## orthorhombic Sc2SnN3 [Immm]
DFT (PBEsol) results
remark: without LO-TO splitting
ω_max(Γ): 512 cm⁻¹

## tetragonal MnNi5 [P4/mmm]
DFT (PBEsol) results
remark: not the ground state
volume per atom: 10.3 Å³/atom

## hexagonal NaLuO2 [P63/mmc], P = 2 GPa
hybrid DFT (HSE06) results
calculated band-gap energy: 5.40 eV

## SiC [P42/mnm], -2% uniaxial strain along [100]
DFT (r2SCAN) results
calculated minimum direct energy gap: 3.083 eV
experiment: unstrained SiC (3C, F-43m): smallest direct gap 6.0 eV (298 K)

## tetragonal InAl4PSb4 [I-4]
DFT (PBEsol) results
low-frequency dielectric constant: 14.2

## HfZrCB [P4/mmm]
DFT (LDA) results
elastic-constant Debye temperature T_D: 538.8 K

## trigonal Cd3Zn3S5Se [P3m1]
PET-OMAD-S (machine-learned potential) results
remark: without LO-TO splitting
ω_max(Γ): 334 cm⁻¹

## tetragonal HfAg2 [P4/nmm], P = 2.5 GPa
DFT (r2SCAN) results
volume per atom: 18.5 Å³/atom

## tetragonal NbW2Pd3 [P4/mmm]
hybrid DFT (HSE06) results
remark: doubtful: it includes the strain energy of another functional's geometry
formation energy per atom: -0.02 eV per atom

## rhombohedral BiFeO3 [R3c], -1% strain applied along the [0001] axis
hybrid DFT (HSE06) results
lowest optical phonon frequency at Γ (imaginary shown as negative): 78.13 cm⁻¹

## trigonal KLaSrF6 [P3]
RS-DDH results
calculated minimum direct energy gap: 11.83 eV

## cubic InTe [Fm-3m], -2.4% biaxial strain parallel to (111)
DFT (r2SCAN) results
remark: without LO-TO splitting
ω_max(Γ): 90 cm⁻¹

## cubic Sc4P3S [Pm-3m]
PET-OMAD-S (machine-learned potential) results
bulk elastic modulus: 103 GPa

## triclinic In4AlGaAs4Sb2 [P1]
M06-SX results
calculated minimum direct energy gap: 0.519 eV

## hexagonal Ti6InSn [P-6m2]
hybrid DFT (HSE06) results
lowest optical phonon frequency at Γ (imaginary shown as negative): 79.24 cm⁻¹

## Hf2Pd3Ag [P4mm]
DFT (r2SCAN) results
volume per atom: 17.2 Å³/atom

## tetragonal InGaTe2 [P4/mmm]
r²SCAN+rVV10 results
calculated band-gap energy: 0.00 eV

## tetragonal WRh4 [I4/m], lattice parameters set to CrRh4 values
DFT (LDA) results
N(E) within ~0.2 eV of E_F: 1.136 states/eV per atom

## monoclinic RuPSe [P21/c]
DFT (PBEsol) results
volume per atom: 16.1 Å³/atom

## tetragonal MgCd2HgTe4 [I-42m]
PET-OMAD-S (machine-learned potential) results
formation energy per atom: -0.42 eV per atom

## Hf4PtPd [P4/mmm], +2.4% uniaxial strain along [001]
PET-OMAD-S (machine-learned potential) results
remark: without LO-TO splitting
ω_max(Γ): 168 cm⁻¹

## monoclinic Sr2YInAg2Se6 [Cm]
DFT (PBEsol) results
hole effective mass (harmonic mean over directions): 0.226 m_0
Voigt–Reuss–Hill shear modulus: 22.62 GPa
Young's modulus E in the Hill approximation: 59.77 GPa
ν_VRH: 0.321
polycrystalline P-wave velocity: 3.796 km/s

## hexagonal ScMnPb [P63/mmc]
TM results
net magnetic moment μ: 0.92 μB per atom

## tetragonal IrPtSn4 [P4/mmm], +1.6% biaxial (001) strain at constant perpendicular cell length
PET-OMat-S (machine-learned potential) results
lowest optical phonon frequency at Γ (imaginary shown as negative): 70.28 cm⁻¹

## hexagonal HfNb2N3 [P-6m2]
DFT (r2SCAN) results
lattice parameter a: 3.016 angstrom
c-axis lattice parameter: 16.69 angstrom
mass density: 10.27 g/cc
average nearest-neighbor distance: 2.217 angstrom

## trigonal SrCu2Te2 [P-3m1]
DFT (PBEsol) results
hole effective mass (harmonic mean over directions): 0.190 m_0

## tetragonal CoPtSi4 [P4/mmm], P = 12 GPa
SevenNet-0 (machine-learned potential) results
remark: doubtful: it relaxed to a cell whose proportions differ from the given one's by over 8%
volume per atom: 13.4 Å³/atom

## tetragonal FeRh2In [P4/mmm], -1.5% strain applied along the [100] axis
hybrid DFT (HSE06) results
N(E) within ~0.2 eV of E_F: 0.169 states/eV per atom
spin polarisation of the electronic states near the Fermi level: 51.77 %
largest on-site spin moment: 3.743 μ_B
total energy per atom referenced to zero strain: 2.293 meV/atom
σ (uniaxial, tension positive): -3.265 GPa

## trigonal NbWIrO9 [P3m1]
vdW-DF2 results
calculated band-gap energy: 0.00 eV

## tetragonal Cd2GeSiN4 [I-4], lattice parameters set to Zn2GeSiN4 values
DFT (PBEsol) results
lowest optical phonon frequency at Γ (imaginary shown as negative): 103.4 cm⁻¹
ε_∞ (isotropic average): 5.747
mean long-wavelength refractive index: 2.397
refractive index difference n_e − n_o: -0.030

## monoclinic CuCd2InSe4 [Cm]
PET-OMat-S (machine-learned potential) results
lowest optical phonon frequency at Γ (imaginary shown as negative): 37.46 cm⁻¹

## tetragonal FeCu4S4 [I-42m], P = 1.5 GPa
PET-OMat-S (machine-learned potential) results
remark: without LO-TO splitting
ω_max(Γ): 342 cm⁻¹